Computed values

We ran r2SCAN+rVV10 on ScHfRuCo (110) (space group F-43m) (4.4 Å thick film) and found that its WF is 4.01 eV.